Simulation summary

When an individual Cr adatom at the Cu(111) B-step with triangular microfacets is calculated with r²SCAN+rVV10, the closest Cu contact distance at the base of the step is 2.57 Å, the QTAIM charge at the foot of the step is 0.58 e and the unsigned Hirshfeld atomic spin moment at the foot of the step is 4.39 μB.